formula	theory	remark	result
GaSb (110)/Ta3N5 (001) interface	r2SCAN+rVV10 with HSE06 band edges	-	valence band offset E_v(film) − E_v(substrate) 1.20 eV; conduction band offset E_c(film) − E_c(substrate) -0.42 eV
Pt3Ag on amorphous SiO2	r2SCAN with HSE06 band edges	a learned potential made the glass; doubtful	E_F − E_v at the interface 4.808 eV